Computed values

ZnWO4 [P2/c], Fe substituting for Zn, 1 in 4 | r2SCAN | energy of substitution: 0.6 eV
Au₄Ag₇ [P-6m2], Cd_{Au} (11-fold site), 1 out of 16 | r²SCAN+D3(BJ) | energy of substitution: -0.1 eV
MoN [P3m1], Ru_{Mo}, 1 out of 18 | SG4 (remark: doubtful: it includes the strain energy of another functional's geometry) | energy of substitution: 1.7 eV
MgSc2HfO6 [R3], In substituting for Hf, 1 in 4 | MACE-MPA-0 (machine-learned potential) | energy of substitution: 6.8 eV